Fe1 Pd1 Sb1 (P4/nmm), two-up, two-down spin sequence
functional: DFT (r2SCAN)
remark: doubtful
energy relative to the FM-initialized state: 125.3 meV per Fe atom

Ca4 Ge1 S3 Te2 (C2), ε = -2.4% along [100], all other strain components zero
functional: DFT (r2SCAN)
elastic strain energy: 5.037 meV atom⁻¹
uniaxial tensile stress (negative in compression): -2.478 GPa

F6 Ir1 Zn1 (P3̄1c)
functional: DFT (r2SCAN)
lowest zone-centre optic mode frequency (negative when imaginary): 78.34 cm^-1

cubic SrTiO₃, +3% shear, axes [001] and [110]
functional: PET-OMAD-S+D3(BJ) (machine-learned potential)
elastic strain energy: 3.759 meV atom⁻¹
τ: 3.474 GPa